{"formula": "Be/Ti co-substituted wurtzite AlN with cation-site fractions of 25% Be and 25% Ti", "case": "zero stress, single Al24Be12Ti12N48 SQS, homogeneous polarization switching via the nonpolar h-BN-like phase", "xc": "PBEsol", "remark": "not checked against measurements", "polarization reversal barrier [meV per formula unit]": 74.8, "energy of the polarization-reversed state with respect to the starting state, for a fixed dopant arrangement [meV per formula unit]": 7.9, "½ΔP on switching, c-axis component [μC cm⁻²]": 116.6}
{"formula": "monoclinic ZrO2(-111) ALD starting surface with 4.5 bridging hydroxyls (OH) per nm²", "case": "reaction O-H* + TaCl5 → O-TaCl4* + HCl (first ligand exchange), surface cell area 1.33 nm²", "xc": "rev-vdW-DF2//r2SCAN+rVV10", "remark": "not checked against measurements", "reaction energy with both reactants and products at infinite separation [eV]": -2.08, "energy change from the separated reactants to the separated products, at the energetically preferred site found [eV]": -2.23}
{"formula": "amorphous oxide of In and Ga in the atomic ratio 1:2", "case": "O atom (bonded to 1 In and 2 Ga; 1.65 Å from the defect) at interstitial H (charge +1; as a hydroxyl; nearest metals Ga at 2.3 Å, Ga at 2.5 Å, Ga at 2.6 Å, In at 2.8 Å and In at 2.9 Å)", "xc": "r2SCAN", "remark": "such values missed their lab check; a learned potential made the glass; the sign means little, as η is near 1", "¹⁷O C_Q [MHz]": 3.44, "η (EFG)": 0.93}
{"formula": "gaseous ZnEt2(SMe2)", "case": "name: (dimethyl sulfide)diethylzinc", "xc": "G0W0@ωB97X-D3(BJ)//ωB97X-D3(BJ)", "remark": "not checked against measurements", "BE of occupied level 8 (levels counted from the highest, degeneracies grouped) [eV]": 12.3, "BE of occupied level 9 (levels counted from the highest, degeneracies grouped) [eV]": 13.3, "BE of occupied level 10 (levels counted from the highest, degeneracies grouped) [eV]": 13.9, "BE of occupied level 11 (levels counted from the highest, degeneracies grouped) [eV]": 14.1, "BE of occupied level 12 (levels counted from the highest, degeneracies grouped) [eV]": 14.4, "BE of occupied level 13 (levels counted from the highest, degeneracies grouped) [eV]": 14.8}